Task: estimate the r2SCANh result for KLaAlF7 in P21/c (no spin).
Answer: calculated band-gap energy 8.88 eV

Task: estimate the r2SCAN result for K2Si4O9 in P63/m.
Answer: net magnetic moment μ 0.00 μB/atom

Q: What does r2SCAN give for NaClO₄ in No. 216?
A: The net magnetic moment μ is 0.00 μB/atom.

Task: estimate the HSEsol result for Lu2SeS2 in Immm.
Answer: enthalpy of formation -2.21 eV per atom